DFT results

Formula & Case & Theory & Remark & Result \\
\hline
W(110) on CaTiO3(001) (orthorhombic perovskite structure) & - & r²SCAN+rVV10 & this method failed a lab check: a work of adhesion's change between two substrates & ideal work of separation 1.97 J/m^2; min(W_sep, 2γ_metal) 1.97 J/m^2; equilibrium contact angle 120 deg \\
Pm-3m AuZn(100) on C2/m Sc2Si2O7(010) & - & r²SCAN+rVV10 & this method failed a lab check: work of separation & ideal work of separation 1.35 J/m^2 \\
MoTeSe on HfSe2 & - & r²SCAN+rVV10 & - & interlayer binding energy per unit area 15.48 meV/Å^2; interlayer separation 3.481 Å; interface dipole potential step -0.023 eV \\
tetragonal CuGaSe2(110)/cubic CdTe(110) interface & - & r²SCAN+rVV10 with HSE06 band edges & - & E_v(film) - E_v(substrate) 0.27 eV; E_c(film) - E_c(substrate) 0.34 eV \\
S in place of Si at the interface of C49-TiSi2(131) on Si(111) & 1.3×10¹⁴ per cm² & r2SCAN & a lone dopant may differ; an idealized interface; this method failed its lab check & dopant segregation energy (interface minus Si bulk) -2.09 eV; ΔE_seg from C49-TiSi2 -1.81 eV; Δφ_Bn, doped minus clean interface 0.03 eV \\
Sr0.5Pb0.5TiO3/Sr0.5Pb0.5HfO3 on NdScO3(001) & - & a dielectric-dependent hybrid+SOC & this method failed a lab check: barrier for electrons & E_c(second layer) - E_c(first layer) 1.392 eV \\
trigonal IrGe4(10-11) deposited on cubic NbN(100) & - & r²SCAN+rVV10 & - & ideal work of separation 1.76 J/m^2; closest atomic contact across the interface 2.15 Å; contact potential across the interface 1.50 eV \\
film of amorphous Zr0.7B0.3O1.35N0.34 on 4H-SiC & - & r2SCAN & a learned potential made the glass & insulator density 4.566 g/cm^3; ion-clamped dielectric constant of the insulator 4.498 \\
crystalline HfZrN2 gate on amorphous ZrO2, with 7 interfacial O atoms per nm² & - & r2SCAN & a learned potential made the glass & work function of the separated electrode 4.894 eV \\
Sb replacing As at the interface between In0.5Al0.5As and the In0.5Ga0.5As(001) substrate & 1.44 × 10¹⁴ atoms per square centimeter & HSE06 & - & dopant energy at the interface relative to that in bulk In0.5Ga0.5As 0.00 eV; dopant energy at the interface relative to that in bulk In0.5Al0.5As -0.12 eV; partition energy in In0.5Al0.5As relative to In0.5Ga0.5As 0.12 eV; shift in band alignment of In0.5Al0.5As with respect to In0.5Ga0.5As 0.00 eV \\
NiB in contact with Ga2AsSb(110) & - & r2SCAN & - & interfacial energy 0.63 J/m^2 \\
P-4m2 Ga2AsP(001) [zincblende (100)] on P21/c Bi2O3(10-1) & - & r²SCAN+rVV10 with HSE06 band edges & - & E_v(film) - E_v(substrate) 1.86 eV \\